{"compound": "C20H18CoN6O10", "space_group": "P-1", "method": "r²SCAN+rVV10", "minimum Co–O interatomic distance [Å]": 2.08}